Calculated properties

| Compound | Case | Functional | Remark | Result |
|---|---|---|---|---|
| gaseous GaMe(PH3) | name: methyl(phosphine)gallium | ωB97M-V//ωB97X-D3(BJ) | a structure keeps a stray imaginary mode; more diffuse functions might bind the anion more; the ion is at best metastable | Ga 4p AO contribution to the excess-electron MO (optimized anion) 74 %; H 1s AO contribution to the excess-electron MO (optimized anion) 12 %; P 3p AO contribution to the excess-electron MO (optimized anion) 9 %; fraction of the relaxed anion's excess-electron orbital outside the occupied free-atom shells 5 %; rms radius of the added electron's orbital at the anion equilibrium geometry 2.6 Å |
| gaseous Ga(allyl)Me2 | name: (allyl)dimethylgallium | ωB97M-V//ωB97X-D3(BJ) | - | Ga 4p AO contribution to the excess-electron MO (optimized anion) 54 %; Ga 4s AO contribution to the excess-electron MO (optimized anion) 14 %; C 2p AO contribution to the excess-electron MO (optimized anion) 12 %; H 1s AO contribution to the excess-electron MO (optimized anion) 6 %; fraction of the relaxed anion's excess-electron orbital outside the occupied free-atom shells 9 %; rms radius of the added electron's orbital at the anion equilibrium geometry 2.4 Å |